1. B2NAs (P-4m2), ε_[001] = -1.5%, uniaxial: GFN1-xTB (tight binding) mean atomic volume 9.5 Å³/atom
2. Mg5Cu2O7 (C2/m): SevenNet-0 (machine-learned potential) mean atomic volume 9.6 Å³/atom
3. cadmium zinc oxide (CdZn3O4) (Amm2): SevenNet-l3i5 (machine-learned potential) mean atomic volume 14.1 Å³/atom
4. iridium platinum silicide (IrPtSi2) (Pmn21), ε_[100] = -0.5%, uniaxial: PBE mean atomic volume 14.8 Å³/atom
5. barium lead zirconium oxide (BaPbZr2O6) (Amm2): MACE-MPA-0 (machine-learned potential) mean atomic volume 15.3 Å³/atom
6. WHfCAl (R3m): PBE mean atomic volume 15.0 Å³/atom
7. yttrium scandium gallium nitride (YScGaN3) (Cm), (001) biaxial strain, ε = +4.5%: PET-MAD-S 1.6+D3(BJ) (machine-learned potential) mean atomic volume 12.6 Å³/atom
8. Cu2AsCl (P3m1): MACE-MPA-0 (machine-learned potential) mean atomic volume 19.5 Å³/atom